SevenNet-l3i5 (machine-learned potential) run on HfGeSi2O8 (Imm2), at a pressure of 5 GPa finished: volume = 9.4 Å³/atom
vdW-DF-C09 run on Ni2GeSi (Pmn2_1), +1% equibiaxial strain in (010) finished: volume = 12.8 Å³/atom